We ran DD-PBE0 on HSE06 geometries on W_Hf in monoclinic HfO2 (charge 0, spin 1, about C1 symmetry) and found that its summed spin population Σρ(Hf) is 0.06 electrons, its summed spin population Σρ(O) is 0.43 electrons and its summed spin population Σρ(W) is 1.51 electrons.